DFT results

crystal & space group & system & method & remark & binding energy E$_{b}$ (positive values indicate an attractive interaction) [eV] \\
\hline
nickel monoaluminide & Pm$\bar{3}$m & Cu-O pair (Cu on Ni's site and O off-centre on a vacant Ni site), CsCl prototype, 108 sites in the supercell, d = 4.39 Å, site distance 4.96 Å, common host neighbours: 1, 4 Al + 1 Ni around O & PBEsol on rescaled r2SCAN geometries & not checked against measurements; may include binding to the vacancy beside O & 0.009 \\